DFT results

We ran r²SCAN+rVV10 on a (331) slab of BiAuY [F-43m] and found that its surface energy is 0.70 J/m2.

When PdCa26S27 [I4/mmm] is calculated with r2SCAN, the calculated band gap is 0.71 eV.

We ran r2SCAN on GdK3O3 [C2/m] and found that its density is 3.52 g/cm³, its energy above competing phases is 107 meV/atom and its cohesive energy is 4.22 eV/atom.

We ran HSE06 on K6SbCl3 [Pmn2_1] and found that its calculated band gap is 1.17 eV.